Simulation summary

| Compound | Space group | Method | Remark | Heat of formation [eV atom⁻¹] |
|---|---|---|---|---|
| LaTi2Ga2 | I4/mmm | MS-PBEl | - | -0.44 |
| Li2AgBiBr6 | R3 | r²SCAN+D3(BJ) | doubtful: it includes the strain energy of another functional's geometry | -1.28 |
| Cd3In2GaBi3S3 | Cm | r²SCAN+D3(BJ)+SOC | doubtful: it includes the strain energy of another functional's geometry | -0.35 |
| As3 S1 Ti2 | No. 99 | HSE06 | doubtful: it includes the strain energy of another functional's geometry | -0.77 |
| P2 Se3 | No. 164 | LDA | - | 0.00 |
| C4 Ta1 V1 W2 | No. 166 | PBEsol | - | -0.22 |
| Al2 Ga3 N4 P1 | No. 160 | OFR2 | - | -0.78 |
| ordered KSi0.5Ge0.5H3 | No. 6 | r2SCAN | - | -0.18 |